Within DFT (r2SCAN), Ni₂₄Zn₈N₇ (nickel zinc nitride) (Pm3̄m, cubic) is found to have a compression modulus of 211 GPa.

Ga₄AsP₃ (P4̄3m, cubic) was studied in DFT (r2SCAN), where its crystal density equals 4.45 g cm⁻³, its energy relative to competing phases equals 6 meV per atom and its energy of cohesion equals 3.55 eV per atom.

Within DFT (r2SCAN), the (0001) surface of Ba6CuSb2 (P-62m) is found to have a surface energy of 0.38 J m-2.

TlGa₁₉As₂₀ (thallium gallium arsenide) (I4̄, tetragonal) was studied in r2SCANh, where its atomic volume equals 22.9 Å³/atom.

Within hybrid DFT (HSE06), Ge₄Si₅O₁₈ (C2, monoclinic) is found to have a calculated band gap of 6.58 eV.

Within DFT (r2SCAN), Ni₅N (nickel nitride) (Cmmm, orthorhombic) is found to have an atomic volume of 10.1 Å³/atom.

IrPd2B (Pnma) was studied in DFT (r2SCAN), where its net magnetization equals 0.00 μB per atom.

Within DFT (r2SCAN), Y₂Ge₃ (yttrium germanide) (Fmmm, orthorhombic) is found to have a crystal density of 5.87 g cm⁻³, an energy relative to competing phases of -8 meV per atom, an energy of cohesion of 4.80 eV per atom and a density of states at the Fermi energy of 0.30 per eV per atom.

gadolinium iodide (R3̄, rhombohedral) was studied in an estimate of Ce³⁺'s light (r2SCAN+U ΔSCF and a learned potential's force constants, scaled to measurement), where its predicted energy of the 5d–4f luminescence of Ce³⁺ equals 2.84 eV.

KTaO3 (Pm-3m) was studied in an optimally tuned hybrid (PBE-based), where its tuned short-range exact-exchange admixture equals 24.2 % and its quadratic spread of the Wannier function used to tune the functional equals 1.22 Å².

Within r2SCAN+rVV10, LiBi₄S₇ (lithium bismuth sulfide) (P3̄m1, trigonal) is found to have an energy relative to competing phases of 90 meV per atom and a density of states at the Fermi energy of 0.50 per eV per atom.

Within DFT (r2SCAN), neutral V_Fe in iron monosilicide (Pm3̄m, cubic) is found to have a vacancy formation energy of the least electronegative element of 0.53 eV and a change in net spin moment caused by a single vacancy of 0.00 Bohr magnetons.

The (11-21) surface of La3RuPt2In3 (P-62m) was studied in DFT (r2SCAN), where its non-dissociative CH₄ adsorption energy with the r2SCAN functional equals -0.16 eV.

Within r2SCAN+D4, arsenic triselenide (P2₁/c, monoclinic) is found to have a crystal density of 4.49 g cm⁻³ and an energy relative to competing phases of 24 meV per atom. As measured, As2Se3 (amorphous) has a density of 4.58 g/cm³ (298 K).

chromium molybdate (C2/c, monoclinic) was studied in DFT (r2SCAN), where its crystal density equals 3.44 g cm⁻³, its energy relative to competing phases equals -27 meV per atom and its energy of cohesion equals 5.61 eV per atom.

Al₂Si₂O₇ (C2/c, monoclinic) was studied in DFT (r2SCAN), where its calculated band gap equals 6.07 eV.